Computed values

* V2NbC2 in R-3m, rhombohedral: r²SCAN elastic stiffness coefficient c33 435.9 GPa, elastic stiffness coefficient c44 99.30 GPa, ν_VRH 0.264, polycrystalline longitudinal sound velocity 8.075 km/s, polycrystalline shear wave velocity 4.573 km/s, elastic Debye temperature θ_D 678.2 K
* MoSi2-type PdTi2, substitutional Al on the Pd site, 1/9 substitution: r²SCAN substitutional energy 0.76 eV
* CrScS3 in R-3, rhombohedral, neutral Sc vacancy, supercell of 30 atoms: GGA-PBEsol calculated largest E_g near the Fermi energy 0.340 eV, calculated E_gap (HOMO-LUMO) 0.037 eV
* SnZnNbTi in Pmmm, orthorhombic: HSE N(E) within ~0.4 eV of E_F 0.375 states/eV per atom
* Hf5Si3 in P63/mcm, Sb substituting for Si, 1 in 12: MS1 N(E) within ~0.4 eV of E_F 0.486 states/eV per atom
* InV4C2As(11-20) in P-6m2, hexagonal, film thickness 6.0 Å: HISS workfunction 4.12 eV
* ULa2O6 in P-3m1, (11-20) surface, 3.9 Å film: BLYP ionization potential (IP) 5.12 eV
* Ni2UP2 in I4/mmm, tetragonal: r²SCAN (remark: doubtful) atomic volume 14.3 A^3/atom